r²SCAN+rVV10 gives monoclinic (P21/c) ZrO2 where Sc occupies 3.12% of the cation sites and Cl occupies 1.56% of the anion sites (stress-free, one quasi-random Zr31ScO63Cl cell) a density ρ of 5.800 g cm⁻³ and an effective polar phonon frequency ω_eff of 343 cm^-1.
ωB97M-V//ωB97X-D3(BJ) predicts that F⁻ formation from gaseous SiF2I2 by electron-induced ion-pair dissociation, leaving SiFI2⁺ (remark: not checked against measurements) has a thermodynamic energy threshold E_thr at 0 K of 10.66 eV.
r²SCAN+rVV10 predicts that the reaction GeH4(g) → GeH3* + H* (dissociative adsorption; GeH3 goes to the Ge atom and H to the Si atom) at the two atoms of one dimer (bare Si and bare Ge) on adsorbate-free Si0.75Ge0.25(001)-(2×1) with its in-plane lattice constrained to that of Si (−1.0%) (2.36 nm² cell) (remark: this method missed its lab check on barriers; one random arrangement of the alloy; other bonds change too; the product isn't quite the equation's) has an energy barrier of the reverse step of 2.07 eV.
r2SCAN gives an O atom (bonded to 1 Ga and 3 Zn; 3.02 Å from the defect) at interstitial H (charge -1; as H on metal; nearest metals Zn at 1.6 Å, Zn at 1.7 Å, Zn at 3.2 Å, Zn at 3.2 Å and Zn at 3.2 Å) in amorphous oxide of Ga and Zn in the atomic ratio 1:5 (remark: such values missed their lab check; a learned potential made the glass; usually not the lowest form at this charge; the sign means little, as η is near 1) a C_Q(¹⁷O) of -2.79 MHz and a quadrupolar asymmetry of 0.96.